DFT results

r²SCAN run on NiRu2Os7Cu6Zn2H2 (P3m1) finished: bulk modulus B0 = 232 GPa
r²SCAN run on monoclinic Ca2CuNbO6 (P21/c) finished: bulk modulus B0 = 169 GPa
r²SCAN run on trigonal Bi2MgCdZnI12 (P312) finished: bulk modulus B0 = 10 GPa
r²SCAN run on Sc2Zr6Ga3C4Cl (P-6m2) finished: bulk modulus B0 = 126 GPa
r²SCAN run on trigonal Zr11NbSn6 (P-31m) finished: bulk modulus B0 = 116 GPa
r²SCAN+U run on Fe2Mo3O12 (Ia-3d) finished: bulk modulus B0 = 51 GPa
r²SCAN+rVV10 run on triclinic LiCaMgAl2SbTe4 (P1) finished: bulk modulus B0 = 34 GPa
GGA-PBEsol run on monoclinic Pb3UO6 (C2/c) finished: bulk modulus B0 = 42 GPa
r²SCAN run on ThB2C2 (P4/mbm) finished: bulk modulus B0 = 205 GPa
r²SCAN run on rhombohedral K3Sr5Ge4Ta4O24 (R-3m) finished: bulk modulus B0 = 174 GPa
r²SCAN run on orthorhombic La3CuS5 (Pnma) finished: bulk modulus B0 = 72 GPa
r²SCAN+rVV10 run on tetragonal Ba40MoGeBi14O16 (I4/mmm) finished: bulk modulus B0 = 40 GPa
r²SCAN+rVV10 run on Be4TeSe3 (R3m) finished: bulk modulus B0 = 75 GPa
r²SCAN run on CoPt2Cu (R-3m) finished: bulk modulus B0 = 220 GPa
r²SCAN run on orthorhombic Sr3Nb4O12 (Pmma) finished: bulk modulus B0 = 178 GPa
r²SCAN run on orthorhombic AcNiRu (Imma) finished: bulk modulus B0 = 116 GPa
r²SCAN+rVV10 run on rhombohedral CsNdTe2 (R-3m) finished: bulk modulus B0 = 29 GPa
r²SCAN run on trigonal RaHf2N3 (P-3m1) finished: bulk modulus B0 = 160 GPa
r²SCAN run on cubic TaMnCoAl (F-43m) finished: bulk modulus B0 = 228 GPa
r²SCAN run on trigonal Sc6Hf7Ti3AsTe31 (P3m1) finished: bulk modulus B0 = 24 GPa
r²SCAN run on tetragonal CsLaThTiO6 (P4/nmm) finished: bulk modulus B0 = 78 GPa
r²SCAN run on rhombohedral Zr13Pd11Cu2Pb13 (R3) finished: bulk modulus B0 = 116 GPa
r²SCAN run on orthorhombic Sc2ZrN2 (Immm) finished: bulk modulus B0 = 163 GPa
r²SCAN+U+rVV10 run on monoclinic PbBiMn2AlO8 (C2/m) finished: bulk modulus B0 = 96 GPa